r2SCAN molecular dynamics predicts that the recoil ejection of Cu from the surface of Cu2O(111) surface without adsorbates (one trajectory with 4.418 eV imparted along the outward normal to Cu lying 1.23 Å below the uppermost atom and held to the surface by 1 Cu-O bond, 1.24 nm² surface cell at 0 K) (remark: may be off, as the trajectory didn't conserve energy well) has a force pulling the Cu back (at 15.23 fs) of 1.17 eV/Å, a force pulling the Cu back (at 31.24 fs) of 1.02 eV/Å, a force pulling the Cu back (at 45.57 fs) of 1.26 eV/Å, a force pulling the Cu back (at 63.57 fs) of 1.32 eV/Å, a force pulling the Cu back (at 84.57 fs) of 1.34 eV/Å and a force pulling the Cu back (at 108.57 fs) of 1.12 eV/Å.